Computed values

gaseous MnF, name: manganese monofluoride; ωB97X-D3(BJ); d(Mn–F) 1.837 Å